r2SCAN gives Ir5Sb5Ta4 in #82 a powder d_eff of 1.85 pm/V and a max. d_SHG (all polarizations parallel) of 2.52 pm/V. HSE06 gives a sulfur self-interstitial in S3SbY in #11 (remark: further charges may be stable) a trap level Et − Ev (−2/0) of 0.57 eV and a trap depth Ec − Et (−2/0) of 0.82 eV. r2SCAN+rVV10 shifted to the HSE06 gap gives C18H16O4S2 in #2 a linear absorption coefficient (direct transitions, 589 nm) of 1.7 per μm. r2SCAN gives CoNiTe2 in #72 (remark: With all its spins parallel, the crystal lies 9.7 meV per spin above this order in r2SCAN+rVV10, which is far less than in the model. So its spins don't follow the model, and none of these values can be relied on) a Néel temperature of 456 K, a molecular-field ordering temperature of 598 K, a Weiss constant θ of 377 K, a magnon band width of 248 meV, a maximum magnon propagation speed of 38 km s⁻¹ and a slowest magnon speed of 28 km s⁻¹. r2SCAN + SOC gives Bi3InO7 in #20 (remark: The undoped crystal's own electrons and holes change the coefficient by 10 μV/K or more up to 10¹⁹ per cm³ at 300 K, up to 10²⁰ at 600 K and up to 10²¹ at 900 K, and the second set's often at heavier doping and lower temperature too. Those values hang on the gap, and on giving electrons and holes the same relaxation time. r2SCAN usually makes a gap too narrow. HSE06 gives these bands a gap of 0.39 eV) a S_undoped(300 K) of -162 μV/K. r2SCAN predicts that the 193Ir Mössbauer spectrum of BaIrAsF in P4/nmm has a Mössbauer quadrupole splitting of iridium of -0.07 mm/s. r2SCAN+U predicts that F6IrNi in #163 has a magnitude of the Ir spin magnetic moment with spin-orbit coupling of 0.03 Bohr magnetons and a total ms (with SOC) of 2.03 μB per formula unit. r2SCAN gives olivine iron germanium sulfide a maximum magnon propagation speed of 12 km s⁻¹ and a slowest magnon speed of 2.3 km s⁻¹. r2SCAN + SOC gives Pd2Pt5Rh in #69 an orbital magnetic moment of rhodium with spins along the b axis of 0.056 Bohr magnetons, an orbital magnetic moment of palladium with spins along the b axis of 0.008 Bohr magnetons, a local orbital moment on Rh for spin quantisation along the a axis of 0.072 Bohr magnetons and a local orbital moment on Pd for spin quantisation along the a axis of -0.014 Bohr magnetons. r2SCAN+rVV10 gives Nd3Au3Bi4 in I-43d (at 300 K) a frequency ω at which the normalized cumulative κL reaches 50% of 22 cm⁻¹. r2SCAN with HSE06 band edges gives Sn on Bi's site in Bi2(SeO3)3 in P21/c (site 4e at 0.33 0.13 0.69, in the growth that favours it most) a formation energy E_f of the defect with charge +1 for a Fermi level at the top of the valence band of -0.84 eV. r2SCAN predicts that TiAl on top of InGaAs2(110) has an interfacial energy of 0.36 J/m^2. r2SCAN gives Yb on top of GaN(10-10) an interfacial energy of -0.18 J/m^2. r2SCAN + SOC predicts that Ba4MnP4 in #137 has a Mn orbital moment for magnetization along the c axis of -0.005 Bohr magnetons, a P orbital moment for magnetization along the c axis of -0.002 Bohr magnetons, a local orbital moment on Mn for spin quantisation along the a axis of -0.007 Bohr magnetons and a local orbital moment on P for spin quantisation along the a axis of -0.003 Bohr magnetons. r2SCAN + SOC gives H3MnRb in #194 a MCA constant of -0.080 MJ/m³ and a magnetic anisotropy energy (MAE) of -0.041 meV per magnetic atom. r2SCAN shifted to the HSE06 gap predicts that IrK3Rh2Se6 in #12 has a linear absorption coefficient (direct transitions, 589 nm) of 4.1 per μm. r2SCAN predicts that lithium thiophosphate in #31 has a m_pol (holes) of 2.5 mₑ. r2SCAN gives Ag5Au2Bi in Immm an electric field gradient Vzz at Au of 3.07 ×10²¹ V/m², an Au quadrupolar asymmetry parameter ηQ of 0.90, an Au NQCC (absolute value) of 40.6 MHz and a highest zero-field quadrupole resonance frequency of the Au nuclei of 22.9 MHz. r2SCAN + SOC predicts that Fe3Ni3Rh2 in #47 has a MCA constant of 0.42 MJ/m³, a magnetic anisotropy energy (MAE) of 0.042 meV per magnetic atom, a μ₀H_a of 0.67 T, a dimensionless magnetic hardness (κ) of 0.46 and an upper limit of the energy product of 479 kJ/m³. r2SCAN gives 197Au Mössbauer spectroscopy of Au2IrY8 in #12 a Mössbauer quadrupole splitting of gold of -2.39 mm/s, an electric field gradient Vzz at Au of -21.5 ×10²¹ V/m² and an Au quadrupolar asymmetry parameter ηQ of 0.54. HSE06 + SOC predicts that hexagonal GST-147 in #164 has a S (undoped, τ ∝ 1/DOS, 600 K) of 37 μV/K and a S (undoped, τ ∝ 1/DOS, 900 K) of 20 μV/K. r2SCAN gives AuPd2Sc4Zn in #166 an Au NQCC (absolute value) of 17.5 MHz and a highest zero-field quadrupole resonance frequency of the Au nuclei of 8.73 MHz. r2SCAN + SOC predicts that CrGeNO in #26 has an orbital magnetic moment of chromium with spins along the b axis of -0.007 Bohr magnetons and a local orbital moment on Cr for spin quantisation along the a axis of -0.011 Bohr magnetons. r2SCAN gives AlF6InMg in #149 a Mg root mean square displacement (1D RMSD) at 298 K of 0.112 Å, an In root mean square displacement (1D RMSD) at 298 K of 0.179 Å, an Al root mean square displacement (1D RMSD) at 298 K of 0.106 Å and a F root mean square displacement (1D RMSD) at 298 K of 0.130 Å. r2SCAN gives the calcium interstitial in amorphous Si33.33O66.67 (EF = 0 at the VBM, Ca reference state: fcc crystal, averaged over sites) (remark: the same calculation in HSE06 failed its lab check; a learned potential made the glass) a defect formation energy E_f in the 0 charge state of -0.12 eV. PBE0 predicts that Ca on La's site next to Mg on Al's site in rhombohedral LaAlO3 in R-3c (remark: the host may rearrange around Ca_La–Mg_Al(+1); a level of Ca_La–Mg_Al may be missing) has a trap level Et − Ev (0/+1) of 0.69 eV. r2SCAN+U gives Sr2Co(BO3)2 in C2/m (at 300 K) a frequency ω at which the normalized cumulative κL reaches 50% of 71 cm⁻¹ and a frequency ω at which the normalized cumulative κL reaches 90% of 227 cm⁻¹. r2SCAN+rVV10 gives IrMoSe4 in #1 an electron effective mass of 2.60 mₑ. HSE06 + SOC predicts that the Ga0.9375In0.0625N–In0.25Al0.5Ga0.25N heterointerface grown on ZnO(10−10) (remark: the electron barrier from the first layer into the second missed its lab check) has a conduction-band edge of In0.25Al0.5Ga0.25N above that of Ga0.9375In0.0625N of -0.020 eV. r2SCAN + SOC predicts that O6Ru2Zn in #136 has a MCA constant of -2.60 MJ/m³ and a magnetic anisotropy energy (MAE) of -0.77 meV per magnetic atom. GW (G0W0 from r2SCAN) predicts that 3R-CuO2Y has a theoretical band gap Eg of 4.21 eV. As measured, CuO2Y (phase not stated) has an optical gap of 3.5 eV. r2SCAN+rVV10 predicts that CoIrTe4 in #10 has an electric field gradient Vzz at Ir of 4.27 ×10²¹ V/m² and an Ir quadrupolar asymmetry parameter ηQ of 0.08.